HSE06 on r²SCAN geometries gives an In atom (bonded to 4 O; to 5 O without the defect; 2.27 Å from the defect) at an O vacancy (charge 0; the missing O was bonded to 3 In; nearest metals In at 1.8 Å, In at 1.9 Å, In at 2.3 Å, Ga at 3.2 Å and Zn at 3.6 Å) in a-InGaZnO4 (low density, 4.75 g/cc) (remark: such values missed their lab check, which had only other elements; a learned potential made the glass) a ¹¹⁵In C_Q of -359 MHz.